With r²SCAN, we obtain for Re2RuOs in P-6m2 a density ρ of 19.41 g/cm^3, a formation energy ΔEcp relative to the most competing phases of 16 meV per atom, a cohesive energy of the solid of 7.36 eV atom⁻¹ and a Fermi-level density of states of 0.66 per eV per atom. Calculations on ordered Mg0.625Hg0.375 in No. 193 with phonons alone in r²SCAN, at 300 K yield a r2SCAN electron mean free path at 300 K of 13.3 nm. Calculations on calcium hydride in No. 136 with r²SCAN yield a magnetization M of 0.00 Bohr magnetons per atom. Calculations on NaPb2Mn2V3O12 in No. 122 with r²SCAN+U yield a formation enthalpy of -2.21 eV atom⁻¹. Calculations on the silver antimony sulfide(0001) surface in No. 148 with r²SCAN+rVV10 yield an E_surf of 0.38 J/m^2. Calculations on the Li6Cd5SnSb4(322) surface in No. 1 with r²SCAN+rVV10 yield an E_surf of 0.59 J/m^2. Calculations on Na2PdH2 in No. 139 with r²SCAN+rVV10 yield a magnetization M of 0.00 Bohr magnetons per atom. Calculations on Mo4BS8Cl3 in No. 174 with r²SCAN+rVV10 yield a mean atomic volume of 21.1 Å3/atom. With r²SCAN, we obtain for Zr3RuOs2 in P-3m1 a ρ(300 K) for 8 nm × 8 nm wire from r2SCAN of 28.5 μΩ·cm. With Boltzmann equation in PET-OMat, on a structure that the potential relaxed and DFT didn't, we obtain for Ni2(SeO3)F2 in No. 62 (temperature: 300) (remark: without scattering by spins) a direction-averaged lattice thermal conductivity at 300 K from the phonon BTE with a machine-learning interatomic potential of 5.35 W m⁻¹ K⁻¹, a phonon thermal conductivity in the direction of highest conductivity at 300 K from Boltzmann transport calculations with an ML potential of 5.93 W m⁻¹ K⁻¹, a lattice thermal conductivity along the least conductive direction at 300 K (BTE, machine-learned potential) of 4.72 W m⁻¹ K⁻¹, a lattice thermal conductivity anisotropy ratio κ_max/κ_min at 300 K (BTE, machine-learned potential) of 1.26, an average isotopically pure lattice thermal conductivity at 300 K (BTE, machine-learning potential) of 5.41 W m⁻¹ K⁻¹ and a κ_lat (a axis, 300 K, MLIP-BTE) of 5.42 W m⁻¹ K⁻¹. With r²SCAN, we obtain for BaMgPt2O6 in C2221 a formation enthalpy of -1.69 eV atom⁻¹. With r²SCAN+rVV10, we obtain for the SmHgW2O8(001) surface in No. 2 an E_surf of 0.61 J/m^2. With r²SCAN+U, we obtain for LiNiSbO4 in No. 26 an energy by which FM order is favored over the best competing order of -2.1 meV per magnetic atom. Calculations on τ-manganese aluminum in No. 123 with r²SCAN yield a largest site-resolved magnetic moment of 3.16 Bohr magnetons, a Js of 0.00 T, an absolute DOS spin polarization at EF of 0.00 % and an energy by which FM order is favored over the best competing order of -47 meV per magnetic atom. Measurements on MnAl (L1_0, P4/mmm) find a saturation magnetisation of 0.704 T (298 K). Measurements on MnAl (τ, P4/mmm) find an ordered moment of 1.94 μB (for Mn). Calculations on the Ba4PtSb2(100) surface in No. 122 with r²SCAN+rVV10 yield an ionization energy of 3.23 eV. Calculations on BaSr2PbTe4 in Pmm2 with r²SCAN+rVV10 yield a formation enthalpy of -1.65 eV atom⁻¹. Calculations on Nb15Si4N21 in P-6m2 with r²SCAN (remark: the magnetic order is undecided) yield an absolute DOS spin polarization at EF of 10 %. Calculations on MgTiB4 in No. 47 with r²SCAN yield a formation enthalpy of -0.59 eV atom⁻¹. Calculations on CsGd2CuS4 in No. 63 with r²SCAN+rVV10 yield a bulk modulus B0 of 59 GPa. With anisotropic Eliashberg theory in r²SCAN, we obtain for Tb6IrSe5 in No. 12 a r2SCAN superconducting critical temperature from the anisotropic Eliashberg equations of 0.9 K. With r²SCAN, we obtain for ZnPd3O7 in Pnma a mean atomic volume of 12.2 Å3/atom. Calculations on ordered Hf0.5Zr0.5Au2 in No. 123 with r²SCAN yield a density ρ of 15.77 g/cm^3, a formation energy ΔEcp relative to the most competing phases of 0 meV per atom, a cohesive energy of the solid of 4.91 eV atom⁻¹ and a Fermi-level density of states of 0.39 per eV per atom. With r²SCAN, we obtain for the (201) surface of TbScSe2 in C2/m an E_surf of 0.70 J/m^2. With r²SCAN, we obtain for the Mn3Fe3Si2(11-20) surface in No. 160 an E_surf of 1.82 J/m^2.